- InGaZnO4 in a low-density amorphous state at 5.53 g/cm³, O atom (bonded to 4 Zn; to 5 Zn without the defect; 3.62 Å from the defect) at an O vacancy (charge +2; the missing O was bonded to 1 In, 2 Ga and 1 Zn; nearest metals In at 2.4 Å, Ga at 2.5 Å, Zn at 2.5 Å, Ga at 2.7 Å and Ga at 3.3 Å): LAK on r2SCAN geometries (remark: such values missed their lab check; a learned potential made the glass) ¹⁷O quadrupolar coupling constant C_Q 1.59 MHz